First-principles data

CSSiSn, freestanding sheet | DFT-PBEsol (remark: doubtful: it includes the strain energy of another functional's geometry) | heat of formation: 0.30 eV/atom
ordered YAlSi0.5Ge0.5 (C2/m), (2,2) superlattice | DFT (LDA) | heat of formation: -0.72 eV/atom
Co3Ni3N2 (P321), 1 + 1 superlattice | DFT-PBEsol (remark: doubtful) | heat of formation: -0.06 eV/atom
Cu3SeTe (P4mm), (1,1) superlattice | PET-OMat-S (machine-learned potential) | heat of formation: -0.09 eV/atom